Calculated properties

Compound, Space group, System, Functional, Remark, Result, measured
Sr2GeS3, C2/c, -, DFT-PBEsol, -, onset energy of strong light absorption (abs. coeff. 10/μm) 2.470 eV; spectral reflectance at 589 nm 27.45 %; index of refraction at 589 nm 3.201; extinction coefficient κ (λ = 589 nm) 0.001; index of refraction at 193 nm 1.633; extinction coefficient κ (λ = 193 nm) 1.533, -
Pb2Zn2SeTe3, P-4m2, -, AK13, -, onset energy of strong light absorption (abs. coeff. 10/μm) 2.373 eV; spectral reflectance at 589 nm 28.64 %; index of refraction at 589 nm 3.246; extinction coefficient κ (λ = 589 nm) 0.407; index of refraction at 193 nm 1.316; extinction coefficient κ (λ = 193 nm) 1.576, -
Bi4Sr4K2RbCs, I4mm, "(001) biaxial strain, ε = +0.8%", hybrid DFT (HSE06), -, onset energy of strong light absorption (abs. coeff. 10/μm) 2.103 eV; spectral reflectance at 589 nm 28.84 %; index of refraction at 589 nm 3.245; extinction coefficient κ (λ = 589 nm) 0.470; index of refraction at 193 nm 1.036; extinction coefficient κ (λ = 193 nm) 1.160, -
CaAg2SiS4, Pmn21, -, B3LYP, -, onset energy of strong light absorption (abs. coeff. 10/μm) 4.459 eV; spectral reflectance at 589 nm 15.30 %; index of refraction at 589 nm 2.285; extinction coefficient κ (λ = 589 nm) 0.000; index of refraction at 193 nm 2.350; extinction coefficient κ (λ = 193 nm) 1.428, -
Mg2PbZnTe4, Pm, +1.5% uniaxial strain along [100], DFT-PBEsol, -, onset energy of strong light absorption (abs. coeff. 10/μm) 1.879 eV; spectral reflectance at 589 nm 37.90 %; index of refraction at 589 nm 4.011; extinction coefficient κ (λ = 589 nm) 0.851; index of refraction at 193 nm 1.155; extinction coefficient κ (λ = 193 nm) 2.160, -
ZnO2, Pa-3, -, hybrid DFT (HSE06), -, onset energy of strong light absorption (abs. coeff. 10/μm) 4.788 eV; spectral reflectance at 589 nm 8.919 %; index of refraction at 589 nm 1.852; extinction coefficient κ (λ = 589 nm) 0.000; index of refraction at 193 nm 2.015; extinction coefficient κ (λ = 193 nm) 0.242, -
KBrI6, R-3m, -, DD-RSH-CAM, -, onset energy of strong light absorption (abs. coeff. 10/μm) 2.750 eV; spectral reflectance at 589 nm 21.22 %; index of refraction at 589 nm 2.708; index of refraction at 193 nm 1.647; extinction coefficient κ (λ = 193 nm) 0.135, -
GaCl3, P-1, at 8 GPa, DSH, -, onset energy of strong light absorption (abs. coeff. 10/μm) 7.114 eV; spectral reflectance at 589 nm 9.445 %; index of refraction at 589 nm 1.887; extinction coefficient κ (λ = 589 nm) 0.000; index of refraction at 193 nm 2.230; extinction coefficient κ (λ = 193 nm) 0.027, -
Al2B6N5P3, P3m1, -, hybrid DFT (HSE06), -, onset energy of strong light absorption (abs. coeff. 10/μm) 4.364 eV; spectral reflectance at 589 nm 19.55 %; index of refraction at 589 nm 2.585; extinction coefficient κ (λ = 589 nm) 0.020; index of refraction at 193 nm 3.265; extinction coefficient κ (λ = 193 nm) 0.978, -
Sb2STe2, P2/m, -2% uniaxial strain parallel to [010], rev-vdW-DF2, -, onset energy of strong light absorption (abs. coeff. 10/μm) 0.803 eV; spectral reflectance at 589 nm 70.21 %; index of refraction at 589 nm 4.299; extinction coefficient κ (λ = 589 nm) 5.444; index of refraction at 193 nm 1.284; extinction coefficient κ (λ = 193 nm) 1.440, -
SnSr2O4, P42/ncm, "under uniaxial strain of +1% in the [001] direction, other dimensions fixed", DFT (r2SCAN), -, onset energy of strong light absorption (abs. coeff. 10/μm) 4.700 eV; spectral reflectance at 589 nm 10.28 %; index of refraction at 589 nm 1.944; extinction coefficient κ (λ = 589 nm) 0.000; index of refraction at 193 nm 2.458; extinction coefficient κ (λ = 193 nm) 0.615, -
AuCl3, P21/c, "[001], [010] shear strain component = +4.5%", evGW@r²SCAN, -, onset energy of strong light absorption (abs. coeff. 10/μm) 4.253 eV; spectral reflectance at 589 nm 12.12 %; index of refraction at 589 nm 2.068; extinction coefficient κ (λ = 589 nm) 0.000; index of refraction at 193 nm 2.846; extinction coefficient κ (λ = 193 nm) 0.920, -
double perovskite TaAlSr2O6, Fm-3m, "(110) biaxial strain, ε = +0.5%", DFT-PBEsol, -, onset energy of strong light absorption (abs. coeff. 10/μm) 4.345 eV; spectral reflectance at 589 nm 14.88 %; index of refraction at 589 nm 2.256; extinction coefficient κ (λ = 589 nm) 0.000; index of refraction at 193 nm 2.002; extinction coefficient κ (λ = 193 nm) 0.659, -
NaCuSe, Cmme, -, hybrid DFT (HSE06), -, onset energy of strong light absorption (abs. coeff. 10/μm) 3.981 eV; spectral reflectance at 589 nm 15.53 %; index of refraction at 589 nm 2.301; extinction coefficient κ (λ = 589 nm) 0.000; index of refraction at 193 nm 1.950; extinction coefficient κ (λ = 193 nm) 1.569, -
InAlCl6, C2, +0.5% uniaxial strain along [100], HSE06+D3, -, onset energy of strong light absorption (abs. coeff. 10/μm) 5.637 eV; spectral reflectance at 589 nm 7.908 %; index of refraction at 589 nm 1.782; extinction coefficient κ (λ = 589 nm) 0.000; index of refraction at 193 nm 2.036; extinction coefficient κ (λ = 193 nm) 0.364, -
GaCdSiN3, Cc, in the ZnGaSiN3 lattice, hybrid DFT (HSE06), -, onset energy of strong light absorption (abs. coeff. 10/μm) 5.076 eV; spectral reflectance at 589 nm 13.66 %; index of refraction at 589 nm 2.172; extinction coefficient κ (λ = 589 nm) 0.000; index of refraction at 193 nm 2.665; extinction coefficient κ (λ = 193 nm) 0.539, -
MgSnSe2, Pmmn, -, hybrid DFT (HSE06), doubtful, onset energy of strong light absorption (abs. coeff. 10/μm) 1.662 eV; extinction coefficient κ (λ = 589 nm) 0.695, -
PtN2O2, R-3m, "under uniaxial strain of +2.4% in the [1-100] direction, other dimensions fixed", rev-vdW-DF2, -, onset energy of strong light absorption (abs. coeff. 10/μm) 2.061 eV; spectral reflectance at 589 nm 30.60 %; index of refraction at 589 nm 3.355; extinction coefficient κ (λ = 589 nm) 0.611; index of refraction at 193 nm 1.496; extinction coefficient κ (λ = 193 nm) 0.778, -
Mg4SSe2Te, Ama2, -, DD-r²SCANH, -, onset energy of strong light absorption (abs. coeff. 10/μm) 5.318 eV; spectral reflectance at 589 nm 12.51 %; index of refraction at 589 nm 2.095; extinction coefficient κ (λ = 589 nm) 0.000; index of refraction at 193 nm 3.250; extinction coefficient κ (λ = 193 nm) 1.336, -
thortveitite-type Zn2P2O7, -, -, hybrid DFT (HSE06), -, onset energy of strong light absorption (abs. coeff. 10/μm) 8.049 eV; spectral reflectance at 589 nm 6.262 %; index of refraction at 589 nm 1.667; extinction coefficient κ (λ = 589 nm) 0.000; index of refraction at 193 nm 1.841; extinction coefficient κ (λ = 193 nm) 0.000, -
Fe3TiHfSb2, R3m, -, revTPSS, -, onset energy of strong light absorption (abs. coeff. 10/μm) 1.074 eV; spectral reflectance at 589 nm 52.26 %; index of refraction at 589 nm 4.791; extinction coefficient κ (λ = 589 nm) 2.571; index of refraction at 193 nm 1.978; extinction coefficient κ (λ = 193 nm) 2.361, -
SrPbPBr, Pmm2, -, hybrid DFT (HSE06), -, onset energy of strong light absorption (abs. coeff. 10/μm) 2.152 eV; spectral reflectance at 589 nm 27.93 %; index of refraction at 589 nm 3.206; extinction coefficient κ (λ = 589 nm) 0.319; index of refraction at 193 nm 1.330; extinction coefficient κ (λ = 193 nm) 1.273, -
Ni2In-type SrF2, P63/mmc, at 12 gigapascals, hybrid DFT (HSE06), -, onset energy of strong light absorption (abs. coeff. 10/μm) 9.962 eV; spectral reflectance at 589 nm 4.542 %; index of refraction at 589 nm 1.542; extinction coefficient κ (λ = 589 nm) 0.000; index of refraction at 193 nm 1.616; extinction coefficient κ (λ = 193 nm) 0.000, "SrF2 (Fm-3m): refractive index = 1.438 (single crystal, at 589 nm, undoped, refractometer)"
stannite Cu2ZnSiS4, I-42m, -, DFT (LDA), -, onset energy of strong light absorption (abs. coeff. 10/μm) 2.506 eV; spectral reflectance at 589 nm 28.09 %; index of refraction at 589 nm 3.239; extinction coefficient κ (λ = 589 nm) 0.217; index of refraction at 193 nm 2.521; extinction coefficient κ (λ = 193 nm) 1.907, -